Simulation summary

When oxygen incorporated on the nitrogen sublattice (next to 2 Ge and 2 Hf) in Hf3Ge3N8 (Imm2) (1 of 16 replaced) is calculated with PBE, the calculated maximum gap around the Fermi energy is 0.884 eV and the calculated HOMO-LUMO gap is 0.000 eV.

When NbTaC2 (P-6m2) is calculated with r2SCAN, the volume is 11.6 Å³/atom.

We ran r2SCAN on the WGe2(100) surface (I4/mmm) (5.0 Å thick layer) and found that its E_surf is 1.79 J/m2.

We ran r2SCAN on a neutral Ge vacancy (next to 2 Ge, 3 Si and 5 W) in WGeSi (Cm) (36-atom cell) and found that its density of states within about 0.4 eV of the Fermi energy is 0.290 states/eV per atom.

When mercury incorporated on the antimony sublattice in ScGeSbTe4 (R3m) (1 of 4 replaced) is calculated with MACE-MPA-0 (machine-learned potential) (remark: doubtful: it includes the strain energy of another functional's geometry), the substitution energy is -0.16 eV.

We ran PBE on NiCoGeSi (P2_1/m) and found that its volume is 12.7 Å³/atom.

We ran PBE on the In3Ni2(0001) surface (P-3m1) (21.1 Å thick layer) and found that its density of states within about 0.2 eV of the Fermi energy is 0.321 states/eV per atom.

When a nanosheet of γ-InSe (2 layers thick) is calculated with HSE06@PBE, the ionization potential (IP) is 6.02 eV.

We ran PBEsol on the FeAs4(001) surface (C2/c) (14.8 Å thick layer) (remark: doubtful) and found that its workfunction is 4.90 eV.

We ran rev-vdW-DF2 on a nanosheet of MnSSe (P2/m) (2 layers thick) and found that its mean nearest-neighbour distance is 2.360 Å, its thickness d from the bottommost to the topmost atom is 8.915 Å and its mean interlayer spacing ⟨d⟩ is 5.863 Å.

We ran r2SCAN on a neutral mercury interstitial in Hg4CdS5 (I-4m2) (pure-element reservoirs, 30-atom supercell) (remark: doubtful: it includes the strain energy of another functional's geometry) and found that its formation enthalpy is 2.47 eV.

We ran r2SCAN on gallium incorporated on the aluminum sublattice (next to 9 Al and 5 Ru) in Al3Ru2 (I4/mmm) (16.7% Ga substitution) and found that its density of states within about 0.4 eV of the Fermi energy is 0.318 states/eV per atom.

We ran r2SCAN on the NiPtCo(110) surface (I4mm) (3.7 Å thick layer) and found that its density of states within about 0.2 eV of the Fermi energy is 1.014 states/eV per atom, its electron spin polarization in an energy window around EF is -67.70 % and its highest spin moment of any atom is 2.163 μ_B.

When As substituting for Si (next to 6 Co, 1 Ru and 6 Si) in Co3RuSi4 (R3) (1 in 16) is calculated with PBEsol (remark: doubtful), the density of states within about 0.4 eV of the Fermi energy is 0.490 states/eV per atom and the electron spin polarization in an energy window around EF is -18.08 %.

When bromine incorporated on the sulfur sublattice in Sb2STe2 (R3m) (1 of 7 replaced) is calculated with r2SCAN+rVV10, the calculated maximum gap around the Fermi energy is 0.559 eV and the calculated HOMO-LUMO gap is 0.000 eV.

We ran PBE+D3(BJ) on carbon incorporated on the nitrogen sublattice (site 5 of 6) in AlGaN2 (P3m1) (16.7% C substitution) (remark: doubtful) and found that its net μ_spin per cell is 0.235 μ_B and its highest spin moment of any atom is 0.208 μ_B.